First-principles data

With r²SCAN, we obtain for interstitial Au in ZrSiO4 (I41/amd) a Bader charge of the Au atom (defect charge +4) of 1.29 e, a Bader charge of the Au atom (defect charge +3) of 1.09 e, a Bader charge of the Au atom (defect charge +2) of 0.72 e and a Bader charge of the Au atom (defect charge +1) of 0.33 e.
Calculations on Au_{Ga} in cubic ordered Ga₀.₈₇₅Al₀.₁₂₅As (No. 216) (ordered alloy, Wyckoff position 4a, coordinated by 4 As at an average distance of 2.46 Å) with r²SCAN yield a Bader charge of the Au atom (defect charge -1) of -0.28 e and a Bader charge of the Au atom (defect charge -2) of -0.32 e.
With r²SCAN, we obtain for Auᵢ in monoclinic ordered Ga₀.₁₂₅Al₀.₈₇₅N (No. 8) (alloy with an ordered atomic arrangement) a Bader charge of the Au atom (defect charge +1) of -0.17 e, a Bader charge of the Au atom (defect charge 0) of -0.72 e and a Bader charge of the Au atom (defect charge -1) of -0.93 e.
Calculations on Auᵢ in monoclinic As₂Te₃ with r2SCAN+rVV10 (remark: this charge state isn't settled) yield a Bader charge of the Au atom (defect charge +1) of -0.28 e and a Bader charge of the Au atom (defect charge -1) of -0.32 e.